Simulation summary

When the (010) face of hydrophilite (calcium dichloride) (9.7 Å film) is calculated with r2SCAN+D3(BJ), the computed band gap is 5.93 eV. Measurements on bulk CaCl2 (Pnnm) find a band gap of 10.5 eV (single crystal, XPS and quantum yield).
We ran LDA (VWN) on L12-ordered CoPd₃ and found that its net magnetization is 0.77 μB/atom. In the lab, CoPd3 (phase not stated) shows a saturation moment per atom of 0.84 μB.
When the (001) face of cubic HfOS (hafnium oxysulfide) in P2₁3, cubic (5.6 Å film) is calculated with HSE06@PBE, the IP is 6.38 eV.
When a neutral S vacancy in CrSBr in Pmmn (36-atom cell) is calculated with r²SCAN, the M_tot per cell is 38 Bohr magnetons and the highest spin magnetic moment among all atomic sites is 3.099 Bohr magnetons.